DFT results

When orthorhombic Hf1 N1 Ti1 (Cmmm, #65) (+1.2% uniaxial strain parallel to [010]) is calculated with r2SCAN+SOC, the mean density of states in a window of roughly ±0.2 eV centred on EF is 0.420 states/eV per atom.
When orthorhombic Mo1 W6 (Fmmm, #69) is calculated with PET-OMat-S (machine-learned potential) (remark: without LO-TO splitting), the ω_max(Γ) is 232 1/cm.
When tetragonal Hf1 O9 Sr3 Ti2 (P4/mmm, #123) (+2.4% uniaxial strain parallel to [001]) is calculated with r²SCAN, the cell volume per atom is 12.8 A^3/atom.
We ran GGA-PBEsol on LuScTa2O8 (P2) (-1% uniaxial strain along [001]) and found that its maximum first-shell bond length around oxygen is 2.250 Å and its average transverse strain is 0.312 %.